Q: What does r²SCAN-L give for Cd2PtAg (P4/mmm) (remark: doubtful)?
A: The average electron speed at the Fermi level is 8.677 10⁵ m/s.

Q: What does DFT (PBEsol) give for Ba2Ga3Si (P-6m2, #187)?
A: The ΔE_f is -0.5 eV per atom.

Task: estimate the DFT (PBEsol) result for Fr2Cs2CuBr3 (Cmmm).
Answer: average volume per atom 48 A^3/atom

Q: What does DFT (PBEsol) give for Ta2NbPd (P4/mmm, #123) (remark: without LO-TO splitting)?
A: The highest optical phonon frequency at Γ is 226 cm^-1.

Q: What does DFT (PBEsol) give for MgZn3Te4 (P-43m, #215) (-1.5% biaxial strain parallel to (110))?
A: The static k value is 10.

Task: estimate the DFT (PBEsol) result for GaAl2BAs4 (P3m1) (remark: doubtful: the gap is so narrow that the bands may be crossed or inverted).
Answer: theoretical minimum direct band gap 0.065 eV

Q: What does r2SCAN meta-GGA give for MgAu3 (I4/mmm) (on the lattice of TiAu3)?
A: The ρ_ab (phonon-limited, 300 K) is 5.960 μΩ-cm, the e-ph resistivity at room temperature (I ∥ c) is 5.260 μΩ-cm, the λ_ep is 0.344 and the mean free path of electrons at room temperature is 16.18 nm.

Task: estimate the r²SCAN+D3(BJ)-ATM result for CsKLi2ZrSe4 (P2, #3) (remark: doubtful: it includes the strain energy of another functional's geometry).
Answer: mixing energy relative to Cs2Li2ZrSe4 and K2Li2ZrSe4 in the C222 structure 5.541 meV/atom

Q: What does DFT (PBEsol) give for Ru2Mo3N5 (P-6m2, #187)?
A: The density is 9.286 g/cm3, the average nearest-neighbour interatomic distance is 2.091 Å, the cell length a is 2.840 Å, the c is 14.34 Å and the mean bond length between the Ru site and its 6 nearest neighbours is 2.268 Å.

Q: What does DFT-LDA give for YPt2Ag (I4/mmm, #139)?
A: The theoretical electronic band gap is 0.0 eV.

Task: estimate the r2SCAN meta-GGA result for Ti3Ru (Cmcm, #63).
Answer: average volume per atom 16 A^3/atom

Q: What does rev-vdW-DF2 give for SrSbAs2 (C2/m, #12) (remark: doubtful: it includes the strain energy of another functional's geometry)?
A: The ΔE_f is -0.5 eV per atom.

Task: estimate the HSE12 result for InAl2As3 (Imm2, #44).
Answer: theoretical electronic band gap 2.2 eV

Task: estimate the r2SCAN meta-GGA result for Y3GaO6 (R3, #146).
Answer: Voigt–Reuss–Hill shear modulus 64.90 GPa, isotropic Young's modulus in the Voigt–Reuss–Hill (VRH) scheme 171.0 GPa, largest normal-mode wavenumber at the simulation cell's Brillouin-zone center 621.9 cm^-1, mixing energy relative to Ga2O3 and Y2O3 in the R-3c structure 58.34 meV/atom, isotropic Poisson ratio (VRH) 0.317 and v_L (polycrystal) 6.655 km s⁻¹

Q: What does SCAN+rVV10 give for Al2AsSb (P-4m2, #115) (+1.2% biaxial strain parallel to (001))?
A: The average volume per atom is 26 A^3/atom.

Task: estimate the DFT (PBEsol) result for Al2GaN3 (P-3m1, #164).
Answer: elastic constant C33 617.9 GPa, elastic constant C44 162.8 GPa, isotropic Poisson ratio (VRH) 0.196, v_L (polycrystal) 9.821 km s⁻¹, speed of sound (shear waves, polycrystal) 6.041 km s⁻¹ and Debye temperature (elastic) 966.4 K